CrSbO4 (space group I41md) by r2SCAN+U => ΔEf -2.00 eV/atom